Pd4Au2Ga (space group P1) was studied in r2SCAN, where its n(Ga 4p) per atom summed over filled states equals 2.0 and its gallium 4p band centre (filled states only, Fermi level at zero) equals -3.99 eV. cesium cerium copper iodide (CsCeCuI₆) (space group No. 5) was studied in r2SCAN+rVV10, where its n(Cs 5p) per atom summed over filled states equals 6.0, its normalized first moment of the occupied Cs 5p projected density of states about the VBM equals -7.92 eV, its n(Ce 5d) per atom summed over filled states equals 2.1, its n(Ce 4f) per atom summed over filled states equals 1.1, its normalized first moment of the occupied Ce 4f projected density of states about the VBM equals -0.88 eV and its n(Cu 3d) per atom summed over filled states equals 9.8. LiEr₂(SO₄)₂F₃ (space group No. 60) was studied in r2SCAN, where its n(F 2p) per atom summed over filled states equals 5.6 and its normalized first moment of the occupied F 2p projected density of states about the VBM equals -3.33 eV. Within r2SCAN, VCoGa (space group P63/mmc) is found to have a n(V 3d) per atom summed over filled states of 3.9, a vanadium 3d band centre (filled states only, Fermi level at zero) of -2.05 eV, a n(Co 3d) per atom summed over filled states of 7.9, a cobalt 3d band centre (filled states only, Fermi level at zero) of -2.01 eV, a n(Ga 4s) per atom summed over filled states of 1.2 and a gallium 4s band centre (filled states only, Fermi level at zero) of -7.69 eV. Within r2SCAN, Sr₂Pt₂Au intermetallic (space group No. 71) is found to have a n(Pt 5d) per atom summed over filled states of 9.4, a platinum 5d band centre (filled states only, Fermi level at zero) of -2.85 eV, a n(Au 5d) per atom summed over filled states of 9.8 and a gold 5d band centre (filled states only, Fermi level at zero) of -4.63 eV. Eu(SO₄)(OH) (space group No. 14) was studied in r2SCAN, where its n(S 3p) per atom summed over filled states equals 1.2, its normalized first moment of the occupied S 3p projected density of states about the VBM equals -6.21 eV, its n(O 2p) per atom summed over filled states equals 4.8 and its normalized first moment of the occupied O 2p projected density of states about the VBM equals -2.71 eV. Within r2SCAN+U, ordered Rb₁.₅Na₀.₅MnO₄ (space group No. 164) is found to have a n(Rb 4p) per atom summed over filled states of 6.0, a normalized first moment of the occupied Rb 4p projected density of states about the VBM of -9.85 eV, a n(Mn 3d) per atom summed over filled states of 4.8, a normalized first moment of the occupied Mn 3d projected density of states about the VBM of -5.20 eV, a n(O 2p) per atom summed over filled states of 4.8 and a normalized first moment of the occupied O 2p projected density of states about the VBM of -3.30 eV. Within r2SCAN+U, TiGeF₆ (space group No. 225) is found to have a n(F 2p) per atom summed over filled states of 5.5 and a normalized first moment of the occupied F 2p projected density of states about the VBM of -3.80 eV. Within r2SCAN, ordered Mn₂Ga₀.₅Al₂.₅ (space group No. 12) is found to have a n(Al 3p) per atom summed over filled states of 2.3 and an aluminum 3p band centre (filled states only, Fermi level at zero) of -3.50 eV. calcium rhodium copper germanide (Ca₂Rh₃CuGe₄) (space group No. 115) was studied in r2SCAN, where its n(Ge 4p) per atom summed over filled states equals 3.0 and its germanium 4p band centre (filled states only, Fermi level at zero) equals -3.46 eV. Within r2SCAN, YBO₃ (space group No. 63) is found to have a n(Y 4d) per atom summed over filled states of 1.1, a normalized first moment of the occupied Y 4d projected density of states about the VBM of -2.64 eV, a n(B 2p) per atom summed over filled states of 1.0, a normalized first moment of the occupied B 2p projected density of states about the VBM of -5.08 eV, a n(O 2p) per atom summed over filled states of 4.9 and a normalized first moment of the occupied O 2p projected density of states about the VBM of -2.45 eV. ordered Hf₀.₅Ti₀.₅Ni₂Al (space group No. 123) was studied in r2SCAN, where its n(Hf 5d) per atom summed over filled states equals 3.3, its hafnium 5d band centre (filled states only, Fermi level at zero) equals -3.20 eV, its n(Ti 3d) per atom summed over filled states equals 2.9, its titanium 3d band centre (filled states only, Fermi level at zero) equals -2.49 eV, its n(Ni 3d) per atom summed over filled states equals 8.9 and its nickel 3d band centre (filled states only, Fermi level at zero) equals -2.35 eV. C₅H₆AgN₃O₂ (space group No. 43) was studied in r2SCAN+rVV10, where its n(N 2p) per atom summed over filled states equals 3.1, its normalized first moment of the occupied N 2p projected density of states about the VBM equals -5.57 eV, its n(H 1s) per atom summed over filled states equals 0.6 and its normalized first moment of the occupied H 1s projected density of states about the VBM equals -5.67 eV. cesium scandium bromide (Cs₂ScBr₅) (space group No. 107) was studied in r2SCAN+rVV10, where its n(Cs 5p) per atom summed over filled states equals 6.0, its normalized first moment of the occupied Cs 5p projected density of states about the VBM equals -6.62 eV, its n(Sc 3d) per atom summed over filled states equals 1.6, its n(Br 4p) per atom summed over filled states equals 5.5 and its normalized first moment of the occupied Br 4p projected density of states about the VBM equals -1.20 eV. Within r2SCAN, Sr₂NiCu₃Sn₄ intermetallic (space group No. 115) is found to have a n(Ni 3d) per atom summed over filled states of 9.0, a nickel 3d band centre (filled states only, Fermi level at zero) of -1.58 eV, a n(Cu 3d) per atom summed over filled states of 9.8, a copper 3d band centre (filled states only, Fermi level at zero) of -3.26 eV, a n(Sn 5s) per atom summed over filled states of 1.6 and a tin 5s band centre (filled states only, Fermi level at zero) of -7.47 eV. Within r2SCAN, Sr₇Zr(BO₃)₆ (space group No. 148) is found to have a n(Zr 4d) per atom summed over filled states of 1.8, a normalized first moment of the occupied Zr 4d projected density of states about the VBM of -4.01 eV, a n(B 2p) per atom summed over filled states of 1.1, a normalized first moment of the occupied B 2p projected density of states about the VBM of -3.97 eV, a n(O 2p) per atom summed over filled states of 5.1 and a normalized first moment of the occupied O 2p projected density of states about the VBM of -2.34 eV.